First-principles data

Formula & Symmetry & Method & Remark & Energy relative to the rocksalt structure [meV/atom] \\
\hline
niobium mononitride (NbN) & No. 186 & SevenNet-l3i5 (machine-learned potential) & - & 167.1 \\
B4 magnesia & - & r2SCAN & doubtful: it includes the strain energy of another functional's geometry & 117.9 \\
germanium monosulfide (GeS) & No. 216 & HSE06 & doubtful: it includes the strain energy of another functional's geometry & 294.4 \\
lead(II) selenide (PbSe) & No. 194 & r2SCAN & doubtful: it includes the strain energy of another functional's geometry & 55.19 \\
GeTe & F-43m & PET-OMAD-S (machine-learned potential) & - & 339.3 \\
TlI-type silver(I) chloride & - & PBEsol & doubtful: it includes the strain energy of another functional's geometry & 17.73 \\